First-principles data

Q: What does r²SCAN give for the (310) surface plane of Nb4Co4Si7 (space group I4/mmm, No. 139) (non-spin-polarized)?
A: The work function is 4.60 eV.

Q: What does r²SCAN give for Fe5Al4Si (space group P4/mmm, No. 123)?
A: The calculated band gap is 0.00 eV.

Q: What does Boltzmann equation in r²SCAN, with Ir's mass set to 55 give for MnIrO4 (space group I41md, No. 109) (temperature: 300, mass of: Ir, mass: 55.0) (remark: without scattering by spins)?
A: The lattice thermal conductivity along b at 300 K by the Boltzmann equation in r2SCAN, with one element's mass changed is 44.97 W/(m K) and the lattice thermal conductivity along c at 300 K by the Boltzmann equation in r2SCAN, with one element's mass changed is 65.50 W/(m K).

Task: estimate the r²SCAN, intrinsic part, bands filled at 300 K result for BaBi2 (space group Cmcm, No. 63).
Answer: spin Hall conductivity in r2SCAN 102 ħ/e S/cm and spin Hall conductivity in r2SCAN with the spin along its own flow 164 ħ/e S/cm